Calculated properties

* Cd3Zn2SeTe4 (space group R3m, rhombohedral), neutral vacancy on the tellurium sublattice (V_Te) (site 3 of 4), supercell size: 40 atoms, reference: pure elements: hybrid DFT (HSE06) (remark: doubtful: it includes the strain energy of another functional's geometry) formation energy 3.13 eV